r2SCAN gives monoclinic TaCr$_{2}$Na$_{2}$Se$_{6}$ (C2/m) a zz component of the Na electric-field-gradient tensor in its principal axis system of -0.33 ×10²¹ V/m², an EFG asymmetry (Na) of 0.07, a magnitude of the Na quadrupole coupling constant of 0.823 MHz, a highest-frequency Na NQR line of 0.412 MHz, a zz component of the Cr electric-field-gradient tensor in its principal axis system of 1.12 ×10²¹ V/m² and an EFG asymmetry (Cr) of 0.88.
r2SCAN gives orthorhombic K$_{2}$ZrSi$_{3}$O$_{9}$·H$_{2}$O (P2$_{1}$2$_{1}$2$_{1}$) a VB1–VB2 splitting of 0.00 eV.
r2SCAN+rVV10 gives hexagonal GdNHBr (P6$_{3}$mc) a conduction-band effective mass of 29.00 mₑ.
r2SCAN gives hexagonal ZnPd$_{3}$ (P6$_{3}$/mmc) an imaginary part of the dielectric constant due to interband transitions at 0.5 eV of 57, an imaginary part of the dielectric constant due to interband transitions at 0.75 eV of 46, an imaginary part of the dielectric constant due to interband transitions at 1 eV of 38, an imaginary part of the dielectric constant due to interband transitions at 1.25 eV of 30, an imaginary part of the dielectric constant due to interband transitions at 1.5 eV of 23 and an imaginary part of the dielectric constant due to interband transitions at 2 eV of 17.
r2SCAN gives trigonal ZrIn$_{2}$F$_{6}$ (P$\bar{3}$m1) a stiffness coefficient c$_{11}$ of 28.9 GPa, a stiffness coefficient c$_{12}$ of 7.8 GPa, a stiffness coefficient c$_{13}$ of 7.5 GPa, a stiffness coefficient c$_{33}$ of 13.5 GPa, a stiffness coefficient c$_{44}$ of 11.7 GPa and a stiffness coefficient c$_{14}$ of 3.4 GPa.
r2SCAN predicts that orthorhombic ZrPbO$_{3}$ (Amm2) has a zz component of the Pb electric-field-gradient tensor in its principal axis system of -25.0 ×10²¹ V/m², an EFG asymmetry (Pb) of 0.64, a zz component of the Zr electric-field-gradient tensor in its principal axis system of 2.16 ×10²¹ V/m², an EFG asymmetry (Zr) of 0.75, a magnitude of the Zr quadrupole coupling constant of 9.21 MHz and a highest-frequency Zr NQR line of 2.54 MHz.
r2SCAN shifted to the HSE06 gap gives Rb2Sr2(CO3)3 (I213) a refractive index in the long-wavelength limit of 1.60, an electronic contribution to the dielectric constant of 2.56, a RI at 589 nm of 1.61, an Abbe number V$_{d}$ of 65, a direct absorption edge (α = 1 μm⁻¹) of 7.09 eV and a theoretical absorption onset energy minus bandgap of 0.62 eV.
r2SCAN predicts that tetragonal MgAg$_{2}$F$_{4}$ (I4/mmm) has a hull distance of 37 meV per atom, a cohesive energy per atom of 3.84 eV/atom and a mass density of 5.70 g/cm³.
r2SCAN gives La3IrSn2 (Pnma) a plasma frequency ω$_{p}$ of 0.95 eV, a Fermi velocity v$_{F}$ (rms) of 2.35 ×10⁵ m/s, a ρ$_{0}$ × λ of 138 ×10⁻¹⁶ Ω m², a lowest plasma frequency ω$_{p}$ of 0.57 eV, a maximum plasma frequency of 1.33 eV and an electrical resistivity times electron mean free path (ρ·λ) for transport along the best axis of 79.7 ×10⁻¹⁶ Ω m².
r2SCAN+rVV10 gives Rb2Bi2PaS6 (C2/m) a volume of 31 Å³/atom.
r2SCAN+U gives Pb₂InNpBr₈ (P2/m) a VBM offset between the two spin channels of 0.07 eV and an opposite-spin conduction band edge above the CBM of 0.06 eV.
r2SCAN predicts that orthorhombic In$_{5}$Pd$_{2}$Y (Immm) has a shear elastic modulus of 27.1 GPa, a Young's modulus E of 73.5 GPa, a Poisson ratio of 0.36, a mass density of 8.19 g/cm³, a bulk modulus B of 84.1 GPa and a universal anisotropy index A^U of 0.12.